Simulation summary

Q: What does r2SCAN meta-GGA give for C at the Σ13 (510)[001] symmetric tilt grain boundary in fcc Cu (substituting for Cu 1.2 Å from the boundary plane, one solute atom per 0.98 nm²) (remark: this method missed its lab check)?
A: The segregation energy from an interstitial site in bulk Cu (negative if bound) is -0.25 eV.